amorphous 1:1:2 indium-gallium-zinc oxide, O atom (of a hydroxyl; neighbours Zn at 2.08 Å (which has 4 O), Zn at 2.11 Å (4 O), In at 2.13 Å (5 O); H at 0.988 Å; 0.99 Å from the defect) at interstitial H (charge +1; as a hydroxyl; nearest metals Zn at 2.4 Å, Zn at 2.6 Å, Ga at 2.6 Å, In at 2.8 Å and Ga at 2.8 Å), 1 eV broadening, energy scale calibrated to ZnO's measured peak by r²SCAN with half a core hole (remark: such values missed their lab check; a learned potential made the glass) -> X-ray absorption onset E_onset at the O K edge (0.25 Mb criterion) 533.10 eV, E_centroid (O K-edge XAS, 528–548 eV) 540.21 eV, location of the 1st of 2 maxima in the O K-edge absorption cross-section 534.6 eV, energy of the 2nd of 2 peaks in the O K-edge XANES 540.3 eV
gaseous propene, C atom (bonded to 2 H and C), isolated molecule by all-electron r²SCAN ΔSCF on r²SCAN+rVV10 geometries -> ΔE_B(C 1s) relative to C bound to 4 H in CH4(g) -0.65 eV
interstitial O near the SiO2/GaN interfaces on both polar faces, 0.2 Å into the GaN from interface 1, the Ga face, (0001), of GaN against SiO2, bonded to 2 Ga + 1 N at charge +2, bonded to 3 Ga at charge -2 by HSE06 (remark: one site in one model; this method missed its lab check; includes rebonding) -> configuration coordinate displacement ΔQ for the 0/-2 transition 10.5 amu^½ Å
gaseous TaCl3(NH2), name: amidotrichlorotantalum by binary-encounter-Bethe (BEB) theory on G0W0 levels//ωB97X-D3(BJ) (remark: not checked against measurements) -> σ_ion (total, electron impact, 8 eV) 0.124 Å², σ_ion (total, electron impact, 10 eV) 0.379 Å², σ_ion (total, electron impact, 12 eV) 0.754 Å², σ_ion (total, electron impact, 15 eV) 3.16 Å², σ_ion (total, electron impact, 20 eV) 7.60 Å², σ_ion (total, electron impact, 30 eV) 13.2 Å²
non-crystalline In-Ga oxide of metal composition In:Ga = 1:1, In atom (bonded to 5 O; 3.86 Å from the defect) at interstitial H (charge -1; as a hydroxyl; nearest metals In at 2.4 Å, Ga at 2.6 Å, In at 2.8 Å, Ga at 3.1 Å and Ga at 3.3 Å) by LAK on r²SCAN geometries (remark: such values missed their lab check, which had only other elements; a learned potential made the glass; metals trap two of the electrons, and in HSE06 such forms are almost never as stable as charge +1) -> C_Q(¹¹⁵In) -164 MHz
diffusion of the interstitial N along the coincidence interface of tetragonal WSi2(110) with N-terminated TiN(111), matched at 4:9 surface cells, rotated by 0.2°, TiN strained by 1.2% and 0.4% by RPBE (remark: the same calculation in r2SCAN missed its lab check; an idealized interface; some host atoms leave their sites in the lowest form) -> segregation energy relative to the same defect in bulk WSi2 (negative = favourable) -3.29 eV
F-terminated Si(100)-(2×1) (one F per dimer atom), etch step (*Si)2(*SiF)SiF + Cl2(g) → (*Si)2SiClF + *SiClF (Cl2 breaking the Si-Si dimer bond), 1.18 nm² cell by r²SCAN+rVV10 (remark: the molecule's second half may instead land elsewhere or escape) -> shorter newly formed Si-Cl bond length in the product 2.03 angstrom, d_FS(Si-Cl), longer of two new bonds 2.03 angstrom
hydroxylated monoclinic HfO2(-111) surface (2.3 terminal OH/nm², 2.3 bridging OH/nm²), C atom (bonded to 3 H and Hf) of intact adsorbed HfCp2Me2, coverage 0.76 per nm² by PBEsol ΔSCF on r²SCAN+rVV10 geometries (remark: its lab check passed, but had no case like this) -> C 1s core-level binding energy (CLBE, from the surface's pre-adsorption vacuum level, aligned to one measured peak) 288.35 eV